Computed values

| Crystal | Functional | Remark | Result |
|---|---|---|---|
| Ta₂Ni(110) on top of CaGa₄O₇(201̄) | r2SCAN+rVV10 | this method failed a lab check: work of separation | work of separation 3.53 J/m² |
| SiS₂(010) on top of SrMoO₄(001) | r2SCAN+rVV10 | - | work of separation 0.39 J/m²; shortest distance across 3.10 Å; interface dipole -0.42 eV |
| Cu₂S(101) on top of Sr₂ZnN₂(001) | r2SCAN+rVV10 | - | work of separation 1.06 J/m²; shortest distance across 1.80 Å; interface dipole 2.68 eV |
| ZrO2-ended BaZrO₃(001)/Cu₃Au(111) interface | r2SCAN+rVV10 | this method failed a lab check: a work of adhesion's change between two substrates | work of separation 1.12 J/m²; work of adhesion (at most twice the metal's surface energy) 1.12 J/m²; contact angle 108 degrees |
| TiAlN₂(001) [rock salt (100)] on top of ZnSe(110) | r2SCAN+rVV10 | this method failed a lab check: work of separation | work of separation 0.92 J/m² |
| Cmcm CaTi2O4(001) on Pmn21 Cu3PSe4(110) | r2SCAN+rVV10 | this method failed a lab check: work of separation | work of separation 1.24 J/m² |
| TiSi(210)/Ca(111) interface | r2SCAN+rVV10 | this method failed its lab check | work of separation 1.80 J/m²; work of adhesion (at most twice the metal's surface energy) 1.12 J/m²; contact angle 0 degrees |
| BeO(101̄0) on top of BaZnOS(110) | r2SCAN+rVV10 | - | work of separation 1.27 J/m²; shortest distance across 1.59 Å; interface dipole -0.13 eV |